{"compound": "Ba3SrTi4O10", "space_group": "I4/mmm", "method": "PBEsol", "transverse elastic wave velocity in the polycrystal [km/s]": 3.673, "elastic-constant Debye temperature TD [K]": 506.8}
{"compound": "MnZnF4", "space_group": "Pnc2", "method": "r2SCAN", "remark": "not the ground state", "transverse elastic wave velocity in the polycrystal [km/s]": 2.526, "elastic-constant Debye temperature TD [K]": 369.4}
{"compound": "MnIr2Sn4", "space_group": "R-3m", "method": "r2SCAN", "remark": "not the ground state; doubtful: it relaxed to a cell whose proportions differ from the given one's by over 8%", "transverse elastic wave velocity in the polycrystal [km/s]": 1.361, "elastic-constant Debye temperature TD [K]": 169.6}
{"compound": "Cu2ZnTiS2Se2", "space_group": "Aem2", "method": "PET-OMat-S (machine-learned potential)", "transverse elastic wave velocity in the polycrystal [km/s]": 1.900, "elastic-constant Debye temperature TD [K]": 231.9}
{"compound": "InGa3Al2N6", "space_group": "R3", "method": "PBEsol", "transverse elastic wave velocity in the polycrystal [km/s]": 4.250, "elastic-constant Debye temperature TD [K]": 621.0}
{"compound": "Fe5Pt4Mn", "space_group": "P4/mmm", "method": "PBEsol", "transverse elastic wave velocity in the polycrystal [km/s]": 2.672, "elastic-constant Debye temperature TD [K]": 375.7}
{"compound": "MgBeSnPbAs4", "space_group": "C2", "system": "C2 ordering", "method": "MACE-MPA-0 (machine-learned potential)", "transverse elastic wave velocity in the polycrystal [km/s]": 1.941, "elastic-constant Debye temperature TD [K]": 219.2}
{"compound": "Hg2MgZnSe4", "space_group": "Aem2", "method": "PET-MAD-S 1.6 (machine-learned potential)", "transverse elastic wave velocity in the polycrystal [km/s]": 1.689, "elastic-constant Debye temperature TD [K]": 188.4}
{"compound": "MgCdHgS3", "space_group": "C222", "method": "PET-OMat-S (machine-learned potential)", "transverse elastic wave velocity in the polycrystal [km/s]": 1.949, "elastic-constant Debye temperature TD [K]": 222.0}
{"compound": "AuAgF6", "space_group": "P3", "method": "SevenNet-l3i5+D3(BJ) (machine-learned potential)", "remark": "doubtful: it relaxed to a cell whose proportions differ from the given one's by over 8%", "transverse elastic wave velocity in the polycrystal [km/s]": 1.331, "elastic-constant Debye temperature TD [K]": 178.5}
{"compound": "RbKZnSe", "space_group": "F-43m", "method": "AM05", "transverse elastic wave velocity in the polycrystal [km/s]": 1.532, "elastic-constant Debye temperature TD [K]": 163.3}
{"compound": "Pt6GeSi2", "space_group": "Cmmm", "method": "PET-OMAD-S (machine-learned potential)", "transverse elastic wave velocity in the polycrystal [km/s]": 1.924, "elastic-constant Debye temperature TD [K]": 258.3}
{"compound": "Al2BiSbO8", "space_group": "Immm", "method": "PBEsol", "transverse elastic wave velocity in the polycrystal [km/s]": 4.003, "elastic-constant Debye temperature TD [K]": 601.1}
{"compound": "In4AlP3As2", "space_group": "I-4m2", "method": "PBEsol", "transverse elastic wave velocity in the polycrystal [km/s]": 2.604, "elastic-constant Debye temperature TD [K]": 294.1}
{"compound": "InPbI3", "space_group": "Cmcm", "method": "AM05", "transverse elastic wave velocity in the polycrystal [km/s]": 0.942, "elastic-constant Debye temperature TD [K]": 92.58}
{"compound": "CaY2Au2AgIn3", "space_group": "Imm2", "method": "PET-MAD-S 1.6 (machine-learned potential)", "transverse elastic wave velocity in the polycrystal [km/s]": 1.847, "elastic-constant Debye temperature TD [K]": 216.2}
{"compound": "CsBH2F2", "space_group": "P-4m2", "system": "67% unlike-species pairs, Pmm2 ordering", "method": "SevenNet-l3i5 (machine-learned potential)", "transverse elastic wave velocity in the polycrystal [km/s]": 1.268, "elastic-constant Debye temperature TD [K]": 156.4}
{"compound": "AlMoIrRh", "space_group": "Pmmm", "method": "r2SCAN", "transverse elastic wave velocity in the polycrystal [km/s]": 2.177, "elastic-constant Debye temperature TD [K]": 301.2}
{"compound": "Ta3Pd", "space_group": "Cmmm", "system": "at a pressure of 8 GPa", "method": "PBEsol", "transverse elastic wave velocity in the polycrystal [km/s]": 2.119, "elastic-constant Debye temperature TD [K]": 280.9}
{"compound": "VPd5Si", "space_group": "P4/mmm", "system": "lattice parameters set to TiPd5Si values", "method": "r2SCAN", "transverse elastic wave velocity in the polycrystal [km/s]": 2.770, "elastic-constant Debye temperature TD [K]": 374.8}
{"compound": "Li3PSSe3", "space_group": "Cm", "method": "PBEsol", "transverse elastic wave velocity in the polycrystal [km/s]": 1.725, "elastic-constant Debye temperature TD [K]": 207.7}
{"compound": "niobium diselenide", "space_group": "Pa-3", "method": "GFN1-xTB (tight binding)", "transverse elastic wave velocity in the polycrystal [km/s]": 1.805, "elastic-constant Debye temperature TD [K]": 224.5, "expt.": "NbSe2 (P63/mmc): Debye temperature 210 K"}
{"compound": "TiRuCoAl", "space_group": "Pmmm", "method": "LDA", "transverse elastic wave velocity in the polycrystal [km/s]": 3.954, "elastic-constant Debye temperature TD [K]": 565.0}
{"compound": "Pb4S2SeTe", "space_group": "R3m", "system": "10% unlike-species pairs, R3m ordering", "method": "SevenNet-0 (machine-learned potential)", "transverse elastic wave velocity in the polycrystal [km/s]": 1.626, "elastic-constant Debye temperature TD [K]": 174.4}